Calculated properties

crystal  space group  functional  remark  ΔE (vs. Pa3̄ phase) [meV atom⁻¹]
MgO2  P42/mnm  revTPSS  doubtful: it includes the strain energy of another functional's geometry  914.6
HAlO₂  Pnnm  GGA-PBEsol  -  -134.6
NiTe₂  P6₃/mmc  revTPSS  doubtful: it includes the strain energy of another functional's geometry  61.19
α-PbO2-type SnO2  Pbcn  MACE-MPA-0 (machine-learned potential)  -  -85.59
CuBr  P6₃mc  MS2  -  -20.30
trigonal Bi₂Pt  P31m  SevenNet-l3i5 (machine-learned potential)  -  5.07
sellaite (MgF₂)  -  r²SCAN  doubtful: it includes the strain energy of another functional's geometry  -58.55